Calculated properties

1. the bcc W(110) / C11b MoSi2(110) junction, listed from the bottom up, matched at 10:4 surface cells, strained by up to 0.6%, each crystal's close-packed rows turned from the last one's by 4°: r2SCAN (remark: an idealized interface) interlayer distance, lower W to upper MoSi2 2.31 Å, shortest W-Si distance between the lower W and the upper MoSi2 2.60 Å, shortest W-Mo distance between the lower W and the upper MoSi2 2.73 Å
2. the fcc Cu(111) / one sheet of 2H-TaS2 / fcc Cu(111) junction, listed from the bottom up, matched at 12:7:12 surface cells, strained by up to 0.4%, each crystal's close-packed rows turned from the last one's by 11° then 11°, the two leads aligned, taking the sheet's zigzag rows: r2SCAN+rVV10 (remark: an idealized interface) interlayer spacing (between the lower Cu and the 2H-TaS2) 2.21 Å, shortest Cu-S distance (between the lower Cu and the 2H-TaS2) 2.26 Å, shortest Cu-Ta distance (between the lower Cu and the 2H-TaS2) 3.80 Å
3. the hcp Ru(0001) / Zr-terminated CrB-type ZrSi(010) junction, listed from the bottom up, matched at 15:7 surface cells, strained by up to 2.1%, each crystal's close-packed rows turned from the last one's by 5°: r2SCAN (remark: an idealized interface) interlayer distance, lower Ru to upper ZrSi 2.30 Å, shortest Ru-Si distance between the lower Ru and the upper ZrSi 2.45 Å, shortest Ru-Zr distance between the lower Ru and the upper ZrSi 2.49 Å
4. the hcp Ru(0001) / fcc Ir(111) junction, listed from the bottom up, strained by up to 0.3%, close-packed rows parallel: r2SCAN (remark: an idealized interface) interface distance d_int between the bottom Ru and top Ir slabs 2.17 Å, shortest Ru-Ir nearest-neighbor distance across the Ir-on-Ru interface 2.68 Å
5. the fcc Cu(111) / CrB-type ZrAl(001) junction, listed from the bottom up, matched at 20:6 surface cells, strained by up to 1.1%, each crystal's close-packed rows turned from the last one's by 2°: r2SCAN (remark: an idealized interface) interlayer distance, lower Cu to upper ZrAl 2.20 Å, shortest Cu-Al distance between the lower Cu and the upper ZrAl 2.39 Å, shortest Cu-Zr distance between the lower Cu and the upper ZrAl 2.57 Å
6. the CsCl-type RuAl(110) / 4 atomic planes of hcp Ti(0001) / CsCl-type RuAl(110) junction, listed from the bottom up, matched at 6:10:6 surface cells, strained by up to 1.1%, each crystal's close-packed rows turned from the last one's by 19° then 19°: r2SCAN (remark: an idealized interface) interlayer spacing (between the lower RuAl and the Ti) 2.27 Å, shortest Al–Ti distance across the interface between the lower RuAl and the Ti layer 2.63 Å, shortest Ru–Ti distance across the interface between the lower RuAl and the Ti layer 2.32 Å
7. 7 atomic planes of N-terminated cubic (rock-salt) TiN(111) sandwiched between two bcc W(110) electrodes, stack given from the bottom up, 10/9/10 in-plane cell matching, maximum strain 1.3%, parallel close-packed rows: r2SCAN (remark: an idealized interface) interlayer separation, lower tungsten to TiN 1.25 Å, shortest W–N interatomic distance at the lower W/TiN interface 2.07 Å, shortest W–Ti interatomic distance at the lower W/TiN interface 2.92 Å
8. Ir/TaC/Ir trilayer of fcc Ir(111) and rock-salt TaC(001), the TaC being 4 atomic planes thick, lowest layer named first, shared in-plane supercell holding 15:10:15 surface cells, peak strain 2.4%, angle between close-packed rows across the lower interface 4°, across the upper 4°, metal on both sides oriented alike: r2SCAN (remark: an idealized interface) interlayer separation, lower iridium to TaC 1.94 Å, shortest Ir–C interatomic distance at the lower Ir/TaC interface 2.01 Å, shortest Ir–Ta interatomic distance at the lower Ir/TaC interface 2.71 Å
9. the B20 CoSi(001) / one sheet of graphene / B20 CoSi(001) junction, listed from the bottom up, matched at 4:15:4 surface cells, strained by up to 1.5%, each crystal's close-packed rows turned from the last one's by 7° then 7°, taking the sheet's zigzag rows: r2SCAN+rVV10 (remark: an idealized interface; a lower structure may exist) interlayer spacing (between the graphene and the upper CoSi) 3.60 Å, shortest C-Si distance (between the graphene and the upper CoSi) 3.26 Å, shortest C-Co distance (between the graphene and the upper CoSi) 3.27 Å
10. fcc Ir(111) / D023 Al3Zr(114) junction, bottom-to-top order, 28:3 surface-cell match, maximum strain 1.4%, 13° twist between close-packed rows of successive crystals: r2SCAN (remark: an idealized interface) interlayer distance, lower Ir to upper Al3Zr 2.21 Å, shortest Ir-Al distance between the lower Ir and the upper Al3Zr 2.41 Å, shortest Ir-Zr distance between the lower Ir and the upper Al3Zr 2.57 Å
11. the fcc Cu(001) / hcp Ru(10-10) junction, listed from the bottom up, matched at 11:6 surface cells, strained by up to 1.8%, each crystal's close-packed rows turned from the last one's by 18°: r2SCAN (remark: an idealized interface) interface distance d_int between the bottom Cu and top Ru slabs 2.27 Å, shortest Cu-Ru nearest-neighbor distance across the Ru-on-Cu interface 2.48 Å
12. bcc Mo(110) / 3 atomic planes of O-terminated monoclinic MoO2(010) / bcc Mo(110) junction, stack listed bottom to top, 12:3:12 surface unit cells, maximum strain 2.8%, twist between close-packed rows of successive crystals 12° then 12°: r2SCAN (remark: an idealized interface; a layer is distorted or partly rebuilt; a lower structure may exist) interlayer separation, MoO2 to upper molybdenum 1.28 Å, minimum O-Mo distance at the interface between the MoO2 and the upper Mo 2.03 Å, shortest Mo-Mo distance (between the MoO2 and the upper Mo) 2.64 Å
13. the fcc Au(111) / bcc Mo(110) junction, listed from the bottom up, matched at 14:15 surface cells, strained by up to 1%, close-packed rows parallel: r2SCAN (remark: an idealized interface) interface distance d_int between the bottom Au and top Mo slabs 2.36 Å, shortest Au-Mo nearest-neighbor distance across the Mo-on-Au interface 2.78 Å
14. Ag(111) (A1)/Ru(0001) (A3) heterojunction, bottom-to-top order, 12:13 surface-cell match, maximum strain 1.6%, 16° twist between close-packed rows of successive crystals: r2SCAN (remark: an idealized interface) interface distance d_int between the bottom Ag and top Ru slabs 2.43 Å, shortest Ag-Ru nearest-neighbor distance across the Ru-on-Ag interface 2.85 Å
15. MnP-type NiSi(010) / 4 atomic planes of bcc Ta(110) / MnP-type NiSi(010) junction, stack listed bottom to top, 3:11:3 surface unit cells, maximum strain 1.1%, twist between close-packed rows of successive crystals 7° then 7°: r2SCAN (remark: an idealized interface; a lower structure may exist) interlayer spacing (between the lower NiSi and the Ta) 2.12 Å, shortest Si–Ta distance across the interface between the lower NiSi and the Ta layer 2.52 Å, shortest Ni–Ta distance across the interface between the lower NiSi and the Ta layer 2.55 Å
16. Si-terminated fluorite CoSi2(111) / 4 atomic planes of hcp Ru(0001) / Si-terminated fluorite CoSi2(111) junction, lowest layer named first, shared in-plane supercell holding 7:13:7 surface cells, peak strain 1.3%, angle between close-packed rows across the lower interface 5°, across the upper 5°, metal on both sides oriented alike: r2SCAN (remark: an idealized interface) interlayer spacing (between the lower CoSi2 and the Ru) 1.89 Å, shortest Si–Ru distance across the interface between the lower CoSi2 and the Ru layer 2.28 Å, shortest Co–Ru distance across the interface between the lower CoSi2 and the Ru layer 2.68 Å